| formula | space group | case | theory | result |
|---|---|---|---|---|
| Ta$_4$N$_3$ | I4/mmm | H$_{i}$ migration, at the highest saddle for diffusion within the (001) plane, H next to 2 Ta and 1 N | DFT-r2SCAN | shortest hydrogen-tantalum distance 1.66 Å; shortest hydrogen-nitrogen distance 1.67 Å; separation of the hydrogen atom from the closest ideal H-neighboring nitrogen lattice site 1.13 Å; hydrogen hopping distance 4.39 Å |
| Ta | P4$_2$/mnm | H$_{i}$ migration, at the highest saddle for diffusion along [001], H next to 3 Ta | DFT-r2SCAN | shortest hydrogen-tantalum distance 1.84 Å; separation of the hydrogen atom from the closest ideal H-neighboring tantalum lattice site 1.74 Å; hydrogen hopping distance 1.49 Å |